Simulation summary

Formula, Symmetry, Case, Method, Result
Tutton salt Tl2Mn(SO4)2·6H2O, -, -, r²SCAN+U+rVV10, volume 10.8 Å³/atom
magnesium niobium oxide Mg3NbO5, "P1, #1", -, DFT-r2SCAN, magnetic moment 0.00 μB/atom
rubidium titanium telluride RbTiTe2, "C2/m, #12", (100)-oriented surface, DFT-r2SCAN, surface energy 0.14 J/m2
Al4 Mg2 N8 Si1 Zr1, "P1, #1", -, r²SCANh, volume 11.2 Å³/atom
Er2Fe17H, R-3m, -, DFT-r2SCAN, density 8.23 g/cm³; energy above competing phases 79 meV/atom; states at Fermi level 0.49 per eV per atom
MnFe2Al2 intermetallic, "I4mm, #107", (110)-oriented surface, DFT-r2SCAN, surface energy 1.74 J/m2
Co1 Cu1 Fe1 N4 Ni1 Sr2, "P4mm, #99", -, DFT-r2SCAN, density 5.62 g/cm³; energy above competing phases 68 meV/atom; cohesive energy 4.44 eV/atom; states at Fermi level 0.32 per eV per atom
MnFe8 intermetallic, "I4/mmm, #139", -, DFT-r2SCAN, volume 11.9 Å³/atom
silver gallium sulfide, "P2_1/c, #14", (010)-oriented surface, DFT-r2SCAN, surface energy 0.33 J/m2
barium zinc oxide BaZnO, "Cmcm, #63", -, DFT-r2SCAN, density 6.23 g/cm³; energy above competing phases 45 meV/atom; cohesive energy 3.94 eV/atom; states at Fermi level 0.11 per eV per atom
niobium cobalt cadmium phosphide NbCo2CdP3, "Pm, #6", -, r²SCAN+rVV10, volume 14.2 Å³/atom
CsLiMgH4, Pm, -, DFT-r2SCAN, formation energy -0.35 eV/atom